DFT results

When MgZnS2 (I-42d) is calculated with HSE, the theoretical E<sub>g</sub>^dir is 3.94 eV.
We ran r2SCAN+rVV10 with HSE06 band edges on Y<sub>6</sub>WO<sub>12</sub> (11-20) [R-3]/MoS<sub>2</sub> (0001) [P6<sub>3</sub>/mmc] and found that its band offset VBM(Y<sub>6</sub>WO<sub>12</sub>) − VBM(MoS<sub>2</sub>) is -0.0334 eV and its band offset CBM(Y<sub>6</sub>WO<sub>12</sub>) − CBM(MoS<sub>2</sub>) is 2.94 eV.
When a NbP (001) [I4<sub>1</sub>md] contact to CaO<sub>2</sub> (001) [I4/mmm] is calculated with r2SCAN+rVV10 with HSE06 band edges (remark: this method failed a lab check: a barrier's change between two metals on one substrate), the electron Schottky barrier is 4.31 eV and the hole Schottky barrier is 0.799 eV.
We ran r2SCAN+rVV10 on Al (110) [Fm-3m] deposited on CaB<sub>2</sub>O<sub>4</sub> (001) [Pbcn] and found that its shortest interfacial contact distance is 1.86 Å and its interfacial dipole is 1.81 eV.
We ran r²SCAN on TiTaC<sub>2</sub> (#141) and found that its reaction exothermicity with solid nickel is 0.00 eV per Ni atom and its relative mass increase Δm/m<sub>0</sub> for the first Ni uptake step is 0.0 %.
When CuAu (101)/LaAlO<sub>3</sub> (10−10) is calculated with r2SCAN+rVV10 with HSE06 band edges, the electron Schottky barrier is 2.33 eV.
When KSmS<sub>2</sub> (10-14) [R-3m]/MoTe<sub>2</sub> (0001) [P6<sub>3</sub>/mmc], coincidence cell 2 is calculated with r2SCAN+rVV10 with HSE06 band edges (remark: 4f levels left out), the band offset VBM(KSmS<sub>2</sub>) − VBM(MoTe<sub>2</sub>) is -0.458 eV and the band offset CBM(KSmS<sub>2</sub>) − CBM(MoTe<sub>2</sub>) is 1.42 eV.
We ran r2SCAN+rVV10 with HSE06 band edges on Fm-3m ThN(100) on P63mc InN(10-10) (remark: this method failed a lab check: a barrier's change between two metals on one substrate) and found that its electron Schottky barrier is -0.625 eV and its hole Schottky barrier is 1.31 eV.
We ran r2SCAN+rVV10 on Sn (100) [I4<sub>1</sub>/amd] deposited on ZnSnAs<sub>2</sub> (110) [I-42d], coincidence cell 3 (remark: this method failed a lab check: work of separation) and found that its work of separation per unit area is 0.869 J/m^2.
When Ca<sub>3</sub>V<sub>2</sub>O<sub>8</sub> (100) [C2/m]/Si<sub>2</sub>N<sub>2</sub>O (110) [Cmc2<sub>1</sub>] is calculated with r2SCAN+rVV10 with HSE06 band edges, the band offset VBM(Ca<sub>3</sub>V<sub>2</sub>O<sub>8</sub>) − VBM(Si<sub>2</sub>N<sub>2</sub>O) is -1.18 eV and the band offset CBM(Ca<sub>3</sub>V<sub>2</sub>O<sub>8</sub>) − CBM(Si<sub>2</sub>N<sub>2</sub>O) is -2.83 eV.
We ran r2SCAN with HSE06 band edges on a Tl contact to Si (111) and found that its electron Schottky barrier is 0.739 eV and its hole Schottky barrier is 0.380 eV.
When P63/mmc WSe2(0001) on Pbam Ca2SnO4(010) is calculated with r2SCAN+rVV10 with HSE06 band edges, the band offset VBM(WSe<sub>2</sub>) − VBM(Ca<sub>2</sub>SnO<sub>4</sub>) is 1.43 eV and the band offset CBM(WSe<sub>2</sub>) − CBM(Ca<sub>2</sub>SnO<sub>4</sub>) is -1.62 eV.
We ran r2SCAN+rVV10 on Y<sub>2</sub>C (0001) [R-3m] deposited on Cu<sub>2</sub>CdSiS<sub>4</sub> (010) [Pmn2<sub>1</sub>] (remark: this method failed a lab check: work of separation) and found that its work of separation per unit area is 2.07 J/m^2.
We ran r2SCAN+rVV10 on Fm-3m SrCl2(111) on F-43m InP(111)B and found that its work of separation per unit area is 0.211 J/m^2, its shortest interfacial contact distance is 2.68 Å and its interfacial dipole is -1.11 eV.
When the 2D heterostructure SiH/GeH is calculated with r2SCAN+rVV10 with HSE06 band edges, the band offset CBM(SiH) − CBM(GeH) is 0.509 eV.
We ran r²SCAN on a-SiO<sub>2</sub>/a-HfO<sub>2</sub> (oxide layer: 50% Ge + 50% Pm) (remark: a learned potential made the glass) and found that its ΔV<sub>th</sub> is -0.233 V, its thickness added by the inserted layer is 2.65 Å and its per-cation energy referenced to the corresponding crystalline oxide is -0.118 eV.
We ran HSE06 with spin–orbit coupling on Si0.09375Ge0.90625/Hg0.125Mg0.875S on GaAs(110) and found that its band offset VBM(Si<sub>0.09375</sub>Ge<sub>0.90625</sub>) − VBM(Hg<sub>0.125</sub>Mg<sub>0.875</sub>S) is 2.63 eV, its theoretical E<sub>g</sub>(Si<sub>0.09375</sub>Ge<sub>0.90625</sub>) is 0.745 eV and its theoretical E<sub>g</sub>(Hg<sub>0.125</sub>Mg<sub>0.875</sub>S) is 3.42 eV.
In the lab, Pt on SiO2 (amorphous) shows a Schottky barrier for electrons of 4.3 eV (film, 300 K, photoelectric threshold, metal into oxide, internal photoemission). We ran r2SCAN+rVV10 with HSE06 band edges on Fm-3m Pt(111) on P3221 SiO2(01-11) (remark: this method failed a lab check: a barrier's change between two metals on one substrate) and found that its electron Schottky barrier is 4.39 eV and its hole Schottky barrier is 3.47 eV.
When Cs<sub>2</sub>PtC<sub>2</sub> (10-10) [P-3m1] deposited on CeO<sub>2</sub> (110) [Fm-3m] is calculated with r2SCAN+rVV10, the work of separation per unit area is 0.569 J/m^2, the shortest interfacial contact distance is 2.79 Å and the interfacial dipole is -1.37 eV.
When BaTiO<sub>3</sub> (110) [P4mm] deposited on Sc<sub>2</sub>Se<sub>3</sub> (001) [Fddd] is calculated with r2SCAN+rVV10, the work of separation per unit area is 1.35 J/m^2, the shortest interfacial contact distance is 1.92 Å and the interfacial dipole is -0.423 eV.
When Fm-3m TaC(100) on I-4 Cu2ZnGeTe4(001) is calculated with r2SCAN+rVV10 with HSE06 band edges (remark: this method failed a lab check: a barrier's change between two metals on one substrate), the electron Schottky barrier is 0.0127 eV and the hole Schottky barrier is 0.377 eV.
When a Ni<sub>3</sub>Sn<sub>4</sub> (100) [C2/m] contact to SrWO<sub>4</sub> (001) [I4<sub>1</sub>/a] is calculated with r2SCAN+rVV10 with HSE06 band edges (remark: this method failed a lab check: a barrier's change between two metals on one substrate), the electron Schottky barrier is 1.38 eV and the hole Schottky barrier is 4.57 eV.
When BaAg<sub>5</sub> (0001) [P6/mmm] deposited on VNi<sub>3</sub> (112) [I4/mmm] is calculated with r2SCAN+rVV10, the work of separation per unit area is 2.66 J/m^2, the shortest interfacial contact distance is 2.45 Å and the Φ(BaAg<sub>5</sub>) − Φ(VNi<sub>3</sub>) is -0.942 eV.
We ran r2SCAN with HSE06 band edges on Au3Ba on amorphous ZrO2 (remark: a learned potential made the glass; doubtful) and found that its hole Schottky barrier is 4.29 eV.